Crystal	Space group	Theory	Formation energy [eV/atom]	experimental value
Pd$_{3}$Si	Pnma, #62	r²SCAN	-0.6	formation enthalpy -253 kJ/mol (298 K)
NdRbSe$_{2}$	R$\bar{3}$m, #166	GGA-PBE	-1.7	-
Au2TlP2	Cmcm	r²SCAN	-0.2	-
Fe$_{2}$MgF$_{6}$	C2/m, #12	r2SCAN+U	-3.0	-
CuHBr2F	Pnma, #62	GGA-PBEsol	-0.7	-
Np$_{2}$Se$_{5}$	P4$_{2}$/nmc, #137	r²SCAN	-1.4	-
CaTiN2	Pmmn	GGA-PBE	-1.4	-
Ti3S2Br6	P-3m1	r2SCAN+rVV10	-1.4	-